{"compound": "Pd_5 on clean W-terminated WC(0001)", "system": "unreacted with the surface", "method": "RPBE", "remark": "the same calculation in r2SCAN+rVV10 missed its lab check; a larger cell may hold a lower, longer shape", "energy of the heaped or upright form less the flat-lying form [eV]": 1.71}
{"compound": "cluster of 2 Ta atoms on the bare (0001) surface of α-Al2O3", "system": "unreacted with the surface", "method": "PBEsol", "remark": "the same calculation in r2SCAN+rVV10 missed its lab check", "energy of the heaped or upright form less the flat-lying form [eV]": 0.86}
{"compound": "6-atom manganese cluster on the (0001) surface of ruthenium", "system": "unreacted with the surface", "method": "RPBE", "remark": "the same calculation in r2SCAN+rVV10 missed its lab check; a larger cell may hold a lower, longer shape", "energy of the heaped or upright form less the flat-lying form [eV]": 1.18}
{"compound": "3-atom molybdenum cluster on the (100) surface of copper", "system": "unreacted with the surface", "method": "PBEsol", "remark": "the same calculation in r2SCAN+rVV10 missed its lab check", "energy of the heaped or upright form less the flat-lying form [eV]": 1.64}
{"compound": "supported Bi_4 cluster on a single layer of WSe2", "system": "unreacted with the surface", "method": "HSE06+D3(BJ)//r²SCAN+rVV10", "remark": "the same calculation in r2SCAN+rVV10 missed its lab check", "energy of the heaped or upright form less the flat-lying form [eV]": -1.48}
{"compound": "3-atom rhodium cluster on the (111) surface of iridium", "system": "unreacted with the surface", "method": "r²SCAN+rVV10", "remark": "this method missed its lab check", "energy of the heaped or upright form less the flat-lying form [eV]": 2.16}
{"compound": "Zn_2 on clean Ti-terminated TiN(111)", "system": "unreacted with the surface", "method": "PBEsol", "remark": "the same calculation in r2SCAN+rVV10 missed its lab check; the program warned about an electronic state; the slab's magnetism may be an artefact", "energy of the heaped or upright form less the flat-lying form [eV]": 1.41}
{"compound": "3-atom Ni cluster on the bare m-HfO2(-111) surface", "system": "unreacted with the surface", "method": "r²SCAN+rVV10", "remark": "this method missed its lab check; the heaped form may be barely stable, or a saddle", "energy of the heaped or upright form less the flat-lying form [eV]": 0.39}